Computed values

- (11-20)-oriented InAgTe2 surface (space group #166), 6.3 Å film: DFT-r2SCAN (remark: doubtful: it includes the strain energy of another functional's geometry) E_surf 0.46 J m⁻²
- ilmenite NiTiO3 (space group R-3), (0001) surface, 18.1 Å film: PET-OMat-S (machine-learned potential) (remark: not the ground state) E_surf 1.74 J m⁻²
- (100)-oriented TeO3 surface (space group #62), 5.3 Å film: DFT-PBE E_surf 1.13 J m⁻²
- (110)-oriented NiPtSi2 surface (space group #99), 6.9 Å film: MACE-MPA-0 (machine-learned potential) E_surf 0.90 J m⁻²
- wurtzite AlN (space group P63mc), (11-20) surface, 6.3 Å film: SCAN (remark: doubtful: it includes the strain energy of another functional's geometry) E_surf 2.47 J m⁻²
- (001)-oriented IrNa4O4 surface (space group #87), 9.5 Å film: DFT-PBE (remark: doubtful) E_surf 0.71 J m⁻²
- (110)-oriented fluorite-type CoSi2 surface, 15.0 Å film: PW91 (remark: doubtful: it includes the strain energy of another functional's geometry) E_surf 1.67 J m⁻²
- TaWSi4 (space group Cmmm), (100) surface, 6.9 Å film: DFT-PBEsol E_surf 2.48 J m⁻²
- (10-10)-oriented cinnabar-type CdTe surface (space group #154), 9.3 Å film: DFT-PBE E_surf 0.27 J m⁻²
- Sr2Ca2Bi2O (space group Imm2), (100) surface, 7.2 Å film: PET-OMat-S (machine-learned potential) E_surf 0.62 J m⁻²
- wurtzite GaP (space group P63mc), (10-10) surface, 10.1 Å film: PET-OMAD-S (machine-learned potential) E_surf 0.76 J m⁻²; vs lab value: GaP (zinc-blende, F-43m): surface energy = 1.9 J/m² ((110) face)
- (10-10)-oriented CrMoC2 surface (space group #164), 4.9 Å film: rev-vdW-DF2 (remark: doubtful: it includes the strain energy of another functional's geometry) E_surf 2.67 J m⁻²
- (11-20)-oriented h-BN-type MgO surface, 5.2 Å film: rigid-ion Morse (force field) E_surf 1.17 J m⁻²; vs lab value: MgO (Fm-3m): mean surface energy = 1 J/m² (298 K, in vacuum or inert gas)
- (100)-oriented NiPtGe2 surface (space group #31), 3.6 Å film: vdW-DF-cx (remark: doubtful: it includes the strain energy of another functional's geometry) E_surf 1.25 J m⁻²
- (0001)-oriented A-type Lu2O3 surface, 11.5 Å film: DFT-r2SCAN (remark: doubtful: it includes the strain energy of another functional's geometry) E_surf 1.01 J m⁻²
- (11-20)-oriented Ta2CS surface (space group #166), 14.6 Å film: DFT-r2SCAN E_surf 2.11 J m⁻²